r²SCAN+rVV10 predicts that initially bare NiSi(010), in the setting Pnma, whose b is the shortest axis, after adsorbing 10.6 S per nm² (1.13 nm² cell) (remark: a rebuilt layer, which a real surface needn't reach; from a provisional projection; the starting surface has a lower form) has an average ICOHP of the S-Si bonds for added S coordinated to 2 Si of -6.39 eV and an ICOBI_avg (S–Si) for added S with 2 S–Si bonds of 0.90.

r²SCAN+rVV10 predicts that Si–Co–Si-terminated CoSi₂(111) dosed from the pristine state to 16.4 adsorbed S per nm² (1.10 nm² surface cell) (remark: a rebuilt layer, which a real surface needn't reach; from a provisional projection) has an average ICOHP of the S-Si bonds for added S coordinated to 2 Si of -6.40 eV and an ICOBI_avg (S–Si) for added S with 2 S–Si bonds of 0.90.